## BiCo2Ti8 (space group C2/m, no. 12)
r2SCAN results
plasma frequency ωp: 1.64 eV
rms electron group velocity at EF: 1.47 ×10⁵ m/s
ρ0λ product: 29.5 ×10⁻¹⁶ Ω m²
lowest plasma frequency ωp: 1.53 eV
ħω_p (max): 1.77 eV
resistivity–mean free path product along the best axis: 26.2 ×10⁻¹⁶ Ω m²

## Ag3HfS4 (space group P-43m)
r2SCAN+rVV10 results
plasma frequency ωp: 1.93 eV
rms electron group velocity at EF: 2.42 ×10⁵ m/s
ρ0λ product: 32.9 ×10⁻¹⁶ Ω m²

## AgAu9Cr2 (space group P4/mmm, no. 123)
r2SCAN results
plasma frequency ωp: 5.25 eV
rms electron group velocity at EF: 8.00 ×10⁵ m/s
ρ0λ product: 15.4 ×10⁻¹⁶ Ω m²
lowest plasma frequency ωp: 5.02 eV
ħω_p (max): 5.36 eV
resistivity–mean free path product along the best axis: 15.0 ×10⁻¹⁶ Ω m²

## AlGa2Ti3 (space group Cmmm, no. 65)
r2SCAN results
plasma frequency ωp: 4.86 eV
rms electron group velocity at EF: 4.74 ×10⁵ m/s
ρ0λ product: 10.2 ×10⁻¹⁶ Ω m²
lowest plasma frequency ωp: 4.35 eV
ħω_p (max): 5.14 eV
resistivity–mean free path product along the best axis: 9.37 ×10⁻¹⁶ Ω m²